First-principles data

compound; system; method; remark; result
m-hafnium oxide; interstitial Ru atom, charge -1, spin 1/2, about C1 symmetry, nucleus: O with 3 Hf at 2.06 to 2.14 Å, 2.83 Å from the atom with the most spin; r²SCAN on HSE06 geometries; "this charge is never the stable one; in a test radical the isotropic part was over 25% off the all-electron value"; "isotropic ¹⁷O hyperfine coupling a -14.8 MHz; axial ¹⁷O hyperfine coupling b (A∥ = a + 2b) -3.64 MHz"
α-quartz silica; complex of Al substituting for Si and an interstitial F atom, charge +1, spin 1/2, about C1 symmetry, nucleus: O with 2 Si at 1.59 to 1.63 Å, 2.62 Å from the atom with the most spin; PBEsol on HSE06 geometries; "a lower, rearranged state exists; HSE06, which gave the structure, may spread the hole too far"; "isotropic ¹⁷O hyperfine coupling a -0.18 MHz; axial ¹⁷O hyperfine coupling b (A∥ = a + 2b) -4.50 MHz; quadrupole coupling eQVzz/h of ¹⁷O -4.94 MHz; net spin on the atom (in its Voronoi cell) 0.027 electrons"